Simulation summary

According to LAK on r2SCAN geometries, a Ga atom (bonded to 4 O at 1.79 to 1.89 Å) in low-density a-InGaZnO4 (ρ = 5.53 g/cm³) (pristine structure from quench run 6) (remark: such values missed their lab check; a learned potential made the glass) has a C_Q (e²qQ/h) of ⁷¹Ga of -20.3 MHz.
At the ωB97M-V/C-PCM//B3LYP-D4 level, nucleophilic cleavage of the Si–Cl bond in Si(SiH3)3–Cl (a cluster model for Si following a halogen etch) by the F⁻ anion in aqueous media (2 additional explicit water molecules, 1 M etchant, associative mechanism) (remark: this method missed its lab check; rough, as its top isn't a saddle) shows a largest free energy barrier at 25 °C measured from the reactants or any preceding minimum of 31.2 kJ/mol and a base-10 logarithm of the per-bond Eyring rate in s⁻¹ at 25 °C and an etchant concentration of 1 mol L⁻¹ of 7.3.
At the r2SCAN+rVV10 level, a zero-bias junction of FE Hf0.5Zr0.5O2(001) (Pca2_1) with O-terminated RuO2(100) on both sides (8 cation planes thick, ordered alloy, rutile RuO2 strained to fit the film, abrupt single-domain model, polarization counted from cubic fluorite, polarized from bottom to top, with one O moved from the film's outermost layer into the electrode at the bottom interface, one per 79 Å², neutral cell, planes counted from the interface that the polarization points away from) (remark: not checked against measurements; the film became distorted at an interface) shows a defect-induced Δ(E_band − E_F) in cation plane 1 of -0.11 eV, a defect-induced Δ(E_band − E_F) in cation plane 2 of -0.21 eV, a defect-induced Δ(E_band − E_F) in cation plane 3 of -0.43 eV, a defect-induced Δ(E_band − E_F) in cation plane 4 of -0.38 eV, a defect-induced Δ(E_band − E_F) in cation plane 5 of -0.32 eV and a defect-induced Δ(E_band − E_F) in cation plane 6 of -0.23 eV.
According to r2SCAN+rVV10, polar orthorhombic ZrO2 (space group 29) with a cation-site Ti fraction of 6.25% ((111) film, equibiaxial strain 0%, one SQS realization, cell contents Zr30Ti2O64) (remark: not checked against measurements) has a calculated VBM–CBM gap (counting any defect levels) of 3.4 eV.
According to HSE06, Re on Si's site in diamond cubic Si [Fd-3m] (charge +1, spin 1, about Td symmetry, nucleus: Re with 4 Si at 2.41 Å, part of the defect and with the most spin) (remark: transition-metal guests' couplings missed their lab check; a mean over unlike nuclei or directions; the orbital term is left out, and may be large) has an isotropic ¹⁸⁷Re hyperfine coupling a of 23.4 MHz and an axial ¹⁸⁷Re hyperfine coupling b (A∥ = a + 2b) of 0.00 MHz.
At the r2SCAN+rVV10 level, a freestanding HfO2 membrane with (011) faces and 8 cation layers, derived from the polar oIII polymorph (Pca2_1) (polar axis c, with 1 × (O²⁻ added on the positive face and O²⁻ taken off on the negative face) per 37 Å² cell) (remark: not checked against measurements; it may have no barrier to the lower form; only metastable) shows a (d_7,8 − d_bulk)/d_bulk for cation planes numbered from the +P face of -4.8 %.
At the harmonic transition-state theory on r2SCAN+rVV10//rev-vdW-DF2 level, the loss of one Cl atom from adsorbed SiH2Cl to the Mo(321) surface, leaving SiH2* and Cl* (remark: the same calculation in rev-vdW-DF2 missed its lab check on barriers; further bonds break past the saddle) shows a log10 of the forward rate coefficient in s⁻¹ at 200 °C of 10.8, a log10 of the forward rate coefficient in s⁻¹ at 300 °C of 11.1, a log10 of the forward rate coefficient in s⁻¹ at 400 °C of 11.3 and a 300 °C reverse rate constant per site at unit coverages, log10(k/s⁻¹) of 0.5.
At the rev-vdW-DF2 level, CH2CHCCH* dissociation to CH2CHCC* + H* on Si-terminated PtSi(011) (cell axes ordered b < a < c) shows a r(C···H) of the scissile bond in the transition structure of 1.61 angstrom, an imaginary frequency of the transition state (magnitude, rigid slab) of 1216 1/cm, a net adsorbate charge at the transition state from Bader analysis of -1.50 e and a zero-point vibrational energy correction to the forward reaction barrier of -0.19 eV.
According to r2SCAN on r2SCAN+rVV10 geometries, a Cl atom (in Cl3Hf; bonded to Hf) of the adsorbed product of the step HfCl4 → HfCl3* + Cl* on clean (111)-oriented Cu2O surface (adsorbate coverage of 0.81 per nm²) (remark: another termination may be more stable; the surface is metastable, as it has a lower form; the product may have lower forms; less sure, as electrons probably drifted into a level that the hole pulls down) has a Bader charge on Cl in the core-hole state, including the charge of the hole of 0.09 e and a core-hole-induced increase in the adsorbate's Bader electron count (overestimates CT) of 0.37.
At the r2SCAN-D4//PBE0-D3(BJ) level, the gas-phase reaction Nb(OMe)5 → NbH(OMe)4 + HCHO (remark: not checked against measurements; the saddle lies below the separated products) shows a H_TS − H_reactants at 298 K, single step of 199.8 kJ/mol.
At the r2SCAN+rVV10//rev-vdW-DF2 level, Ta(N(CH3)2)2(NH2) adsorbed on N-terminated ε-TaN(10-11) (remark: the same calculation in rev-vdW-DF2 missed its lab check) shows a ΔE_form (ref. Ta(s), CH4(g), NH3(g), H2(g)) of -0.10 eV.
According to r2SCAN+rVV10, a freestanding ZrO2 membrane with (011) faces and 8 cation layers, derived from the polar oIII polymorph (Pca2_1) (spontaneous polarization along c, positive termination gains 1 Cl⁻ and negative termination gains 1 H⁺, both per 38 Å²) (remark: not checked against measurements) has an effective coordination number (ECN) in cation layer 7, counting from the positively polarised face of 6.8 and an effective coordination number (ECN) in cation layer 8, counting from the positively polarised face of 5.3.
At the HSE06 on r2SCAN geometries level, an In atom (bonded to 5 O at 2.06 to 2.17 Å) in amorphous phase of In-Ga-Zn-O with 10:1:1 cation stoichiometry (pristine structure from quench run 1) (remark: such values missed their lab check, which had only other elements; a learned potential made the glass) shows a ¹¹⁵In C_Q of -159 MHz.
According to RPBE, nickel substituting for aluminum at the Σ9 (221)[1-10] symmetric tilt grain boundary in CsCl-type NiAl (antisite areal density 1/0.74 nm⁻²) (remark: not checked against measurements) has a minimum segregation energy over all sites, relative to a substitutional site in bulk NiAl (negative if bound) of -0.25 eV.
At the transition-state theory on ωB97M-V//r2SCAN+rVV10 level, the reaction [C6H4N3]* + Hf(NMe2)4 → NMe2* + [C6H4N3]Hf(NMe2)3 (Hf(NMe2)4 = tetrakis(dimethylamido)hafnium) at a full inhibitor layer of benzotriazole (bound by benzotriazole + OH* → C6H4N3* + H2O; 2.1 per nm²), less one molecule per cell, on amorphous SiO2 with 4.1 OH per 100 Å² of surface (A = 1.45 nm², P = 10 Pa) (remark: not checked against measurements; an unconfirmed saddle; one patch of a glass that a learned potential made; the reference layer relaxed to a lower form; the slab has a lower form; with estimated vibrations) shows a log10 of net reaction events per site per second at 150 °C, disregarding competing reactions of 4.1, a log10 of net reaction events per site per second at 250 °C, disregarding competing reactions of 4.0 and a log10 of net reaction events per site per second at 350 °C, disregarding competing reactions of 3.3.
According to rev-vdW-DF2, the dissociation of SiH3N(C(CH3)(NCH3))(CH3)* into SiH2N(C(CH3)(NCH3))(CH3)* and H* on Ru(10-15) (remark: this method missed its lab check; it probably has a faster way to split) has an energy barrier for the surface reaction from the adsorbed initial state of 0.03 eV and an apparent activation energy relative to the gas-phase reactant of -4.67 eV.
According to rev-vdW-DF2, the surface reaction SiCl2OC(CH3)(CHC(CH3)(O))(ads) → acac(ads) + SiCl2(ads) on CoSi2(111) with Si termination (acac: acetylacetonate) (remark: this method missed its lab check) has an energy barrier for the surface reaction from the adsorbed initial state of 0.63 eV.
At the transition-state theory on r2SCAN+rVV10 level, a single ruthenium adatom on W(110) whose surface layer is a quarter Zr (remark: not checked against measurements; the added element's arrangement is assumed) shows a rate constant k_hop(25 °C) per path, easiest direction of 1e-19 s⁻¹, a rate constant k_hop(100 °C) per path, easiest direction of 2.2e-13 s⁻¹, a rate constant k_hop(250 °C) per path, easiest direction of 3.5e-06 s⁻¹ and a rate constant k_hop(400 °C) per path, easiest direction of 0.034 s⁻¹.
According to r2SCAN+rVV10, Lu-doped wurtzite GaN with Lu on 16.7% of cation sites ((0001) film, equibiaxial strain 0%, one SQS realization, cell contents Ga40Lu8N48) (remark: not checked against measurements) has a piezoelectric coupling coefficient k_t^2 of 4.9 %.
At the detailed balance with unit sticking on r2SCAN+rVV10//rev-vdW-DF2 level, CH3CH2CH2CH3 adsorbed on Si-terminated ZrSi2(021) (axes c < a < b) (remark: the same calculation in rev-vdW-DF2 missed its lab check on binding energies) shows a log10 of the thermal desorption rate constant k_des in s⁻¹ at 200 °C of 12.0, a log10 of the thermal desorption rate constant k_des in s⁻¹ at 300 °C of 12.5 and a log10 of the thermal desorption rate constant k_des in s⁻¹ at 400 °C of 12.8.
At the HSE06+rVV10 on r2SCAN+rVV10 geometries level, one Pd atom on free-standing graphene with a six-atom hole (one ring) whose 6 rim atoms each carry one F (remark: not checked against measurements) shows a through-plane migration barrier across the sheet from the landing site of 2.29 eV.
At the RPBE level, a rhenium dopant on a copper site (Re_Cu) in θ-copper dialuminide [I4/mcm, no. 140] (remark: not checked against measurements) shows a relaxation volume ΔV_rel of 6.1 Å3, a strain derivative of the formation energy under tensile biaxial strain in the (001) plane of -67 meV/% and a slope of defect formation energy vs. axial tensile strain, uniaxial stress in the [100] direction of -21 meV/%.
According to rev-vdW-DF2, the reaction Co(CH3CH(CH2)CH3)Cl* + H* → CoCl* + CH3CH(CH3)CH3* on Al/Co-terminated CoAl(110) (remark: this method puts whole depositions too far uphill; the program warned about an electronic state) has a ΔE_rxn (species adsorbed separately) of -0.17 eV.
At the ωB97M-V without VV10//ωB97X-D3(BJ) level, gaseous Zn(allyl) (name: (allyl)zinc) (remark: not checked against measurements) shows an orientationally averaged static electronic polarizability of 12.9 Å3.